DFT results

At the rev-vdW-DF2//r2SCAN+rVV10 level, the etch step (*Ge)2GeF2 + Cl2(g) → (*Ge)GeClF2 + *GeCl (Cl2 breaking the Ge-Ge back bond; once the site has reacted with 1 F2) on Ge(111), with one F on each top Ge atom (1.25 nm² cell) (remark: r2SCAN+rVV10 missed its lab check on barriers; a lower path may exist; an adsorbed atom starts beneath the surface; other bonds change too) shows a reverse barrier of 1.81 eV.

According to PBE0-D3(BJ) on r2SCAN+rVV10 geometries, one Kr atom in amorphous Zr2Al2O7 (at one cell's bottleneck, centred 1.89 Å from the nearest atom of the undisturbed glass, closest contact Kr to O 2.47 Å) (remark: not checked against measurements; a learned potential made the glass; bonds of the glass change; a lower path may be missing) has a barrier to permeation (highest point of the easiest path through the glass, relative to the free gas) of 5.75 eV and a barrier to diffusion (highest point of the easiest path through the glass, relative to the lowest site) of 4.24 eV.

According to PBEsol on HSE06 geometries, a Mg atom occupying a Si lattice site (Mg(Si)) in 3C-SiC (3C polytype, charge 0, spin 1, about C3v symmetry, nucleus: C with 3 Si at 1.82 Å and 1 Mg at 2.04 Å, 3.44 Å from the atom with the most spin) has an isotropic ¹³C hyperfine coupling a of -1.15 MHz, an axial ¹³C hyperfine coupling b (A∥ = a + 2b) of -0.58 MHz and a net spin on the atom (in its Voronoi cell) of 0.020 electrons.

According to GGA-PBEsol, the band of the antisymmetric La-O stretch of O bonded to three La (one mode per cell) on fluorinated hexagonal La2O3(0001), with 15.0 F per nm² (supercell cross-section 1.2 nm²) (remark: not checked against measurements; one of several forms of this termination; rough, from few k-points) has an infrared intensity (per cell, summed over both in-plane directions) of 55 km/mol.